Simulation summary

## gaseous Zn(CH2SiMe3)Cl, name: chloro(trimethylsilylmethyl)zinc
G0W0@ωB97X-D3(BJ)//ωB97X-D3(BJ) results
remark: not checked against measurements
binding energy of occupied level 2, counted from the highest, with levels of like energy grouped: 10.9 eV
binding energy of occupied level 3, counted from the highest, with levels of like energy grouped: 11.0 eV
binding energy of occupied level 4, counted from the highest, with levels of like energy grouped: 11.3 eV
binding energy of occupied level 5, counted from the highest, with levels of like energy grouped: 11.8 eV
binding energy of occupied level 6, counted from the highest, with levels of like energy grouped: 12.8 eV
binding energy of occupied level 7, counted from the highest, with levels of like energy grouped: 13.7 eV

## gaseous SbCl2(OMe), name: dichloro(methoxo)antimony
G0W0@ωB97X-D3(BJ)//ωB97X-D3(BJ) results
remark: not checked against measurements
binding energy of occupied level 2, counted from the highest, with levels of like energy grouped: 11.1 eV
binding energy of occupied level 3, counted from the highest, with levels of like energy grouped: 11.6 eV
binding energy of occupied level 4, counted from the highest, with levels of like energy grouped: 11.6 eV
binding energy of occupied level 5, counted from the highest, with levels of like energy grouped: 11.9 eV
binding energy of occupied level 6, counted from the highest, with levels of like energy grouped: 12.5 eV
binding energy of occupied level 7, counted from the highest, with levels of like energy grouped: 12.7 eV